First-principles data

With SCAN+rVV10, we obtain for a neutral C-on-Ge antisite (next to 2 C) in Ge2Si3C5 (Imm2) (50-atom cell) an average DOS within approximately ±0.4 eV of the Fermi level of 0.069 states/eV per atom.
Calculations on TaNi4Cu (F-43m) with HSE06 hybrid DFT yield an average DOS within approximately ±0.4 eV of the Fermi level of 0.475 states/eV per atom.